Simulation summary

With r2SCAN, we obtain for ordered SnSe0.2Te0.8 (R-3m) (remark: doubtful: it includes the strain energy of another functional's geometry) an energy of formation of -0.28 eV/atom. Calculations on Ti2GaN (P63/mmc) (+1.6% uniaxial strain along [1-100]) with r2SCAN yield a volume of 13.0 Å³/atom. With r2SCAN+D3(BJ), we obtain for AsS2 (P2_1) an energy of formation of -0.19 eV/atom. Calculations on hexagonal diamond silicon ((11-20)-plane biaxial strain: -3.6%, cell clamped out of plane) with r2SCAN yield an energy relative to the unstrained cell of 43.38 meV/atom and a mean in-plane stress, positive in tension of -10.19 GPa. Calculations on SeOF2 (P21/m) with HSE06+D3 yield a density of 3.226 g/cm³ and a β of the conventional cell of 107.8 °. With BEEF-vdW, we obtain for the Mn-Fe-Co compound Mn3Fe4Co (P2/m) a net moment of 1.74 μB/atom. With PBEsol, we obtain for In3BN2P2 (P3m1) (biaxial ε_∥ = -3.6%, (0001) plane) a volume of 16.0 Å³/atom. Calculations on the W-Cu compound WCu7 (Fm-3m) with PBEsol yield an energy of formation of 0.34 eV/atom. Calculations on C20H16Br2 (P-1) (at 3 gigapascals) with r2SCANh yield a computed smallest direct gap of 4.072 eV. With PBEsol, we obtain for ordered ZnTe0.25S0.25Se0.5 (Cm) a computed smallest direct gap of 0.825 eV. Calculations on Cs4CdZnGe2 (C2/m) (+3% biaxial strain in the (001) plane) with r2SCAN yield a hole mass (harmonic mean over directions) of 0.773 m_e, an energy relative to the unstrained cell of 4.574 meV/atom and a mean in-plane stress, positive in tension of 0.598 GPa. With HSE06, we obtain for Sr4Pd8Bi3Sb (Fmm2) a volume of 24.6 Å³/atom. Calculations on the Fe-Rh-Pd compound FeRhPd2 (P4/mmm) (magnetic ordering: UUD) with SCAN+rVV10 yield a density of states within about 0.4 eV of the Fermi level of 0.924 states/eV per atom, a spin polarisation near the Fermi level of 0.19 % and a largest spin moment on one atom of 3.484 μB. With MACE-MPA-0 (machine-learned potential), we obtain for MnGe3Te4 (R-3m) an elastic constant C44 of 41.20 GPa, a Poisson's ratio (Hill average) of 0.269, a longitudinal speed of sound in a polycrystal of 3.728 km/s, a transverse speed of sound in a polycrystal of 2.097 km/s and an elastic Debye temperature of 232.8 K. Calculations on Cd2HfTiO6 (R3) (+1.5% uniaxial strain along [0001]) with HSE06 yield a mean electron mass of 0.71 m_e. Calculations on the Np-Sn compound NpSn3 (P4/mmm) with LDA yield a net moment of 0.00 μB/atom.